DFT results

Within PBEsol, VSe (P6_3/mmc) (-2.4% (10-10) biaxial strain) (remark: not the ground state) is found to have a net magnetic moment μ of 0.96 Bohr magnetons per atom.